Computed values

## Ti₃MoSi₄ (No. 36), Ge_{Si} (site 3 of 3), 6.25% Ge
HSEsol results
density of states within about 0.4 eV of the Fermi energy: 0.435 states/eV per atom

## Co₂Ni (No. 139), (100) facet, 3.7 Å film
DFT (r2SCAN) results
density of states within about 0.2 eV of the Fermi energy: 1.037 states/eV per atom
spin polarization near EF: -72.03 %
maximum local spin moment: 2.070 Bohr magnetons

## Ti₃TaPt₂Al₆ (No. 44), neutral V_{Al} (site 2 of 6), 24-atom cell, from the pure elements
DFT (r2SCAN) results
formation energy: 2.30 eV

## hexagonal zinc selenide, Fe_{Zn}, 25% Fe
DFT (r2SCAN) results
net spin magnetic moment per cell: 4 Bohr magnetons
maximum local spin moment: 3.510 Bohr magnetons

## Sn₃Si₅C₃Ge₅ (No. 6)
HISS results
density of states within about 0.4 eV of the Fermi energy: 0.037 states/eV per atom

## BaSr₃Sb₄O₁₄ (No. 38)
MACE-MPA-0 (machine-learned potential) results
highest Γ-point phonon frequency of the simulation cell: 735.3 1/cm

## Cu7Zn (Fm-3m), neutral Cu-on-Zn antisite, 32-atom cell
HSE03 results
density of states within about 0.4 eV of the Fermi energy: 0.231 states/eV per atom

## α-Zn₃BPO₇, Se_{O} (site 1 of 9), 1 in 28
r2SCAN+D3(BJ)-ATM results
substitutional energy: 3.87 eV

## Hf₄NiGe (No. 97), (100) facet, 6.5 Å film
hybrid DFT (HSE06) results
theoretical band gap: 0.00 eV

## VPt₃ (No. 11), (100) facet, 9.4 Å film
r2SCAN+rVV10 results
work function φ: 5.44 eV

## Ti₃Mn₅In (No. 44)
MACE-MPA-0 (machine-learned potential) results
atomic volume: 13.7 Å^3/atom

## Ti₃MoNi₂ (No. 123)
DFT (r2SCAN) results
theoretical band gap: 0.00 eV

## Mn₃CuFe₂Ge₆ (No. 12)
DFT (r2SCAN) results
net spin moment: 0.88 Bohr magnetons per atom

## Bi₂Sb₂S₃Te₃ (No. 6), atomically thin sheet, 2 layers
r2SCAN+D3(BJ) results
mean NN distance: 2.788 Å
thickness t measured between outermost atomic centres: 17.74 Å
average layer-to-layer distance: 10.21 Å

## α-Sr2VO4 (I4/mmm), (100) surface, 3.8 Å film
vdW-DF results
work function φ: 1.45 eV

## Ta₅Rh (No. 123)
DFT-PBEsol results
remark: without LO-TO splitting
highest phonon wavenumber at q = 0 (without LO–TO splitting): 187 1/cm